Computed values

- Zr₄Ni₇Ge₆ (Im3̄m, No. 229), Ga substituting for Ge (Ga_Ge), 1 out of 12: HSE06 mean density of states in a window of roughly ±0.4 eV centred on E_F 0.605 states/eV per atom
- Fe₅Pt₂Pd₂Ni(110) (P4mm, No. 99), 7.5 Å thick film: HSE06 net spin moment 1.86 Bohr magnetons per atom
- Ga₃As₂Sb (P2₁, No. 4), In substituting for Ga (In_Ga) (site 1 of 3), 1 out of 12: HSEsol+SOC calculated largest spacing between adjacent energy levels near the Fermi level 0.663 eV, calculated energy of the lowest unoccupied state relative to the highest occupied state 0.663 eV
- MgBi₄O₈ (P1, No. 1): r2SCAN a-axis lattice constant 5.780 Å, cell length b 6.018 Å, lattice constant c 6.915 Å